Simulation summary

When amorphous HfSiO4 covered by crystalline Pt3Ag is calculated with r2SCAN (remark: a learned potential made the glass; this method failed its lab check), the EWF is 5.739 eV.

When amorphous ZrO2 covered by IrSi3 is calculated with r2SCAN (remark: a learned potential made the glass; this method failed a lab check: effective work function on HfO₂), the EWF is 3.824 eV.

When amorphous Al2O3 covered by crystalline Mo3Pd, interfacial oxygen 7 nm⁻² is calculated with r2SCAN (remark: a learned potential made the glass; this method failed its lab check), the EWF is 5.135 eV.

When Ru3Ni on amorphous ZrO2 is calculated with r2SCAN (remark: a learned potential made the glass; this method failed a lab check: effective work function on HfO₂), the EWF is 4.468 eV.

We ran r2SCAN on amorphous Al2O3 covered by Al3Mg (remark: a learned potential made the glass; this method failed a lab check: effective work function on HfO₂) and found that its EWF is 3.528 eV.

When amorphous Al2O3 covered by AlLu is calculated with r2SCAN (remark: a learned potential made the glass; this method failed a lab check: effective work function on HfO₂), the EWF is 3.542 eV.

We ran r2SCAN on MoSi3 on amorphous ZrO2 (remark: a learned potential made the glass; this method failed a lab check: effective work function on HfO₂) and found that its EWF is 3.992 eV.

We ran r2SCAN on amorphous Al2O3 covered by largely disordered Sc3Ru (remark: a learned potential made the glass; this method failed its lab check) and found that its EWF is 3.476 eV.